Within r2SCAN+U, MgCrO3 (P-1) is found to have a mean Bader charge (Mg) of 1.76 e, a mean Bader charge (Cr) of 2.08 e and a mean Bader charge (O) of -1.28 e. Within r2SCAN+rVV10, Au3Sb2F18 (P21/c) is found to have a mean Bader charge (Au) of 1.51 e, a mean Bader charge (Sb) of 3.40 e and a mean Bader charge (F) of -0.63 e. trigonal Fe8Ta3Mg (P3m1, no. 156) was studied in DFT (r2SCAN), where its mean Bader charge (Mg) equals 1.58 e, its mean Bader charge (Ta) equals 0.80 e and its mean Bader charge (Fe) equals -0.50 e. Within r2SCAN+rVV10, monoclinic TaInOI4 (C2, no. 5) is found to have a mean Bader charge (In) of 0.69 e, a mean Bader charge (Ta) of 2.33 e, a mean Bader charge (O) of -1.19 e and a mean Bader charge (I) of -0.46 e.